crystal & system & method & remark & result \\
\hline
an antiparallel bilayer of GaSe-type AlS on PtS2 midway between AbC AccA and AbC BaaB stacking & sites lettered from the bottom, anions in capitals, strained to a common lattice & HSE06-D3(BJ) on r2SCAN+rVV10 geometries & not checked against measurements; sensitive to the layer spacing, which this method didn't relax & energy relative to AbC AccA stacking 24.96 meV per unit cell \\
bilayer of GaSe-type GaInS2 (S-In-Ga-S from the bottom) on HfSe2 in AbC CbbC stacking & bottom-up stacking notation, uppercase anions, strained into a commensurate 1×1 cell & HSE06-D3(BJ) on r2SCAN+rVV10 geometries & not checked against measurements; sensitive to the layer spacing, which this method didn't relax & energy relative to AbC AccA stacking 115.84 meV per unit cell \\
antiparallel bilayer of GaSe-type InS on SnSe2 with its upper layer shifted 5/12 of the cell's long diagonal from AbC CbbC stacking & letters read from the bottom, capitals for anions, all layers strained to one lattice, AbC AccA stacking at 1/3 & r2SCAN+rVV10 & not checked against measurements & energy relative to AbC AccA stacking 9.56 meV per unit cell; interlayer spacing d (between the facing atomic planes) 3.174 Å; change in electrostatic potential from the bottom vacuum to the top vacuum 4.1 mV \\